According to strained cells' levels (r2SCAN, without spin-orbit coupling), rhombohedral GeSe (R3m) (temperature: 300, bands: hse06, carriers: holes, doping: 19) has a hole deformation potential Ξh of 4.4 eV. According to strained cells' levels (r2SCAN, without spin-orbit coupling), AuGa5Te8 (P-42m, no. 111) (temperature: 600, bands: hse06, carriers: holes, doping: 19) has a hole deformation potential Ξh of 2.2 eV. According to strained cells' levels (r2SCAN, without spin-orbit coupling), HgP4Sn2Zn (I-42m, no. 121) (temperature: 600, bands: hse06, carriers: holes, doping: 19) has a hole deformation potential Ξh of 1.7 eV. At the strained cells' levels (r2SCAN, without spin-orbit coupling) level, Ba2SiSb4 (I-42d) (temperature: 300, bands: hse06, carriers: holes, doping: 19) shows a hole deformation potential Ξh of 0.7 eV. According to strained cells' levels (r2SCAN, without spin-orbit coupling), AgCuP4 (P21, no. 4) (temperature: 600, bands: hse06, carriers: holes, doping: 19) has a hole deformation potential Ξh of 2.7 eV. According to strained cells' levels (r2SCAN, without spin-orbit coupling), InNaSb2 (P21, no. 4) has a hole deformation potential Ξh of 0.8 eV. According to strained cells' levels (r2SCAN, without spin-orbit coupling), BiNSr3 (P63/mmc, no. 194) (temperature: 600, bands: hse06, carriers: holes, doping: 19) has a hole deformation potential Ξh of 1.7 eV. According to strained cells' levels (r2SCAN, without spin-orbit coupling), InS (Pnnm, no. 58) has a hole deformation potential Ξh of 1.2 eV. At the strained cells' levels (r2SCAN, without spin-orbit coupling) level, Ag3CuSi2Te6 (P-1) shows a hole deformation potential Ξh of 2.8 eV. According to strained cells' levels (r2SCAN, without spin-orbit coupling), Rb2Sb6Sn2Zn3 (I-43m, no. 217) (temperature: 600, bands: hse06, carriers: holes, doping: 19) has a hole deformation potential Ξh of 3.5 eV. According to strained cells' levels (r2SCAN, without spin-orbit coupling), GeSbTe4Y (Pnma, no. 62) (temperature: 900, bands: hse06, carriers: holes, doping: 19) has a hole deformation potential Ξh of 3.5 eV. At the strained cells' levels (r2SCAN, without spin-orbit coupling) level, Ag3Ge3P6Sn2 (I-43m, no. 217) (temperature: 600, bands: hse06, carriers: holes, doping: 19) shows a hole deformation potential Ξh of 3.9 eV. According to strained cells' levels (r2SCAN, without spin-orbit coupling), CdMgSb4 (F222, no. 22) (temperature: 600, bands: hse06, carriers: holes, doping: 19) has a hole deformation potential Ξh of 1.2 eV. At the strained cells' levels (r2SCAN, without spin-orbit coupling) level, Ag2SiTe4Zn (I-4, no. 82) (temperature: 900, bands: hse06, carriers: holes, doping: 19) shows a hole deformation potential Ξh of 2.6 eV. According to strained cells' levels (r2SCAN, without spin-orbit coupling), CuP3Sr (P212121, no. 19) (temperature: 600, bands: hse06, carriers: holes, doping: 19) has a hole deformation potential Ξh of 1.2 eV. At the strained cells' levels (r2SCAN, without spin-orbit coupling) level, CsGaP2 (P212121) shows a hole deformation potential Ξh of 1.7 eV. At the strained cells' levels (r2SCAN, without spin-orbit coupling) level, CuPt-ordered AsGa2P shows a hole deformation potential Ξh of 3.2 eV. At the strained cells' levels (r2SCAN, without spin-orbit coupling) level, LiZr2Rh2CuSn2 (R3m) (temperature: 600, bands: hse06, carriers: holes, doping: 19) shows a hole deformation potential Ξh of 1.3 eV. According to strained cells' levels (r2SCAN, without spin-orbit coupling), MgNaSb (P4/nmm, no. 129) (temperature: 900, bands: hse06, carriers: holes, doping: 19) has a hole deformation potential Ξh of 3.2 eV. At the strained cells' levels (r2SCAN, without spin-orbit coupling) level, GePtTe (Pca21, no. 29) (temperature: 600, bands: hse06, carriers: holes, doping: 19) shows a hole deformation potential Ξh of 2.2 eV. According to strained cells' levels (r2SCAN, without spin-orbit coupling), C2Si (R-3m, no. 166) (temperature: 900, bands: hse06, carriers: holes, doping: 19) has a hole deformation potential Ξh of 3.6 eV. At the strained cells' levels (r2SCAN, without spin-orbit coupling) level, Cu3Lu3Sb4 (I-43d, no. 220) (temperature: 600, bands: hse06, carriers: holes, doping: 19) shows a hole deformation potential Ξh of 1.0 eV. According to strained cells' levels (r2SCAN, without spin-orbit coupling), Au6P12Si3Sn7 (R3, no. 146) (temperature: 600, bands: hse06, carriers: holes, doping: 19) has a hole deformation potential Ξh of 3.7 eV. According to strained cells' levels (r2SCAN, without spin-orbit coupling), Ag2HgSiTe4 (Pmn21, no. 31) has a hole deformation potential Ξh of 2.9 eV.